First-principles data

Crystal & Space group & Theory & Remark & Energy of mixing from WSSe and MoSSe in the Pnnm structure [meV/atom] \\
\hline
monoclinic ordered Mo0.5W0.5SSe & P2/m & GFN1-xTB (tight binding) & doubtful: it includes the strain energy of another functional's geometry & -31.61 \\